We ran r2SCAN ΔSCF on r2SCAN+rVV10 geometries on a C atom (in CF; bonded to F, and to O and Al of the surface) of reacted CF2 (split into CF (on Al and O) and F (on Al)) on bare a-Al2O3 surface (coverage = 0.90/nm2) (remark: not checked against measurements; one small patch, and a learned potential made the glass; other products may be lower) and found that its initial-state part of the C 1s shift (relative to C bonded to 2 F in gaseous CF2) is -0.50 eV.
When a C atom (in C6H7; bonded to H and 2 C; one of 4 alike) of reacted Pt(MeCp)Me3 (split into C8H13Pt (on Si) and CH3 (on Si)) on p(2×2) asymmetric-dimer reconstruction of clean Si(100) (coverage = 0.85/nm2) is calculated with r2SCAN ΔSCF on r2SCAN+rVV10 geometries (remark: not checked against measurements; other products may be lower), the initial-state part of the C 1s shift (relative to C bonded to H, 2 C and Pt in gaseous Pt(MeCp)Me3, a mean over 4 such atoms) is 0.89 eV.
We ran r2SCAN ΔSCF on r2SCAN+rVV10 geometries on a C atom (bonded to O and 2 C; one of 2 alike) of intact adsorbed acetylacetone (enol) on AlN(0001), with three F for every four top Al atoms (coverage 1.00 per nm²) (remark: not checked against measurements; the slab has an unscreened polarization field; a bond of the surface opens) and found that its initial-state part of the C 1s shift (relative to C bonded to O and 2 C in gaseous Hacac, C-O 1.25 Å, C-C 1.43 to 1.50 Å) is 2.12 eV.